{"compound": "ZrSnS₄", "system": "neutral Sn_Zr center in a sheet, 36-atom cell", "method": "r²SCAN+D3(BJ)-ATM", "E_vac − E_CBM [eV]": 5.51}
{"compound": "K₂AgAuS₂", "space_group": "C2/m, monoclinic", "system": "(010) face, 9.5 Å film", "method": "PBEsol", "E_vac − E_CBM [eV]": 2.47}
{"compound": "TeO3", "space_group": "C2/m", "system": "sheet, 1 layer", "method": "rVV10", "E_vac − E_CBM [eV]": 7.02}
{"compound": "Ga4SiO8", "space_group": "C2/m", "system": "(001) surface, 7.5 Å film", "method": "HSE06", "E_vac − E_CBM [eV]": 4.99}
{"compound": "LuOBr", "space_group": "R-3m, rhombohedral", "system": "two-dimensional structure, 1 layer", "method": "r²SCAN+D4", "E_vac − E_CBM [eV]": 3.16}
{"compound": "SrGeN₂", "space_group": "I-42d, tetragonal", "system": "(110) face, 4.0 Å film", "method": "HSE06", "E_vac − E_CBM [eV]": 1.83}
{"compound": "Sb6S3Se2Te4", "space_group": "Cm", "system": "sheet, 2 layers", "method": "vdW-DF3-opt1", "remark": "doubtful", "E_vac − E_CBM [eV]": 4.62}
{"compound": "BiAs3Se6", "space_group": "P21/m", "system": "(010) surface, 5.7 Å film", "method": "WC", "E_vac − E_CBM [eV]": 4.52}
{"compound": "InGa₂AlO₆", "space_group": "C2/c, monoclinic", "system": "(001) face, 10.4 Å film", "method": "r2SCAN", "E_vac − E_CBM [eV]": 4.77}
{"compound": "Sn₃Ge₂S₂Se₈", "space_group": "Cm, monoclinic", "system": "two-dimensional structure, 1 layer", "method": "r²SCAN+D3(BJ)", "remark": "doubtful", "E_vac − E_CBM [eV]": 5.56}
{"compound": "ZnAl₂Se₄", "space_group": "I-42m, tetragonal", "system": "(101) face, 14.6 Å film", "method": "r²SCAN+D4", "E_vac − E_CBM [eV]": 3.82}
{"compound": "CsMgBi", "space_group": "P4/nmm, tetragonal", "system": "(100) face, 5.0 Å film", "method": "HSE12s", "E_vac − E_CBM [eV]": 1.49}
{"compound": "CaC2-type BaO₂", "system": "(100) face, 15.1 Å film", "method": "HSE06", "E_vac − E_CBM [eV]": 1.24}
{"compound": "InGaBSb₃", "space_group": "Imm2, orthorhombic", "system": "(100) face, 4.1 Å film", "method": "r2SCAN", "E_vac − E_CBM [eV]": 3.94}
{"compound": "AgH3NBr", "space_group": "P21/m", "system": "(010) surface, 8.9 Å film", "method": "rev-vdW-DF2", "E_vac − E_CBM [eV]": 2.96}
{"compound": "CsTiTe2", "space_group": "C2/c", "system": "(001) surface, 5.9 Å film", "method": "r2SCAN", "E_vac − E_CBM [eV]": 4.03}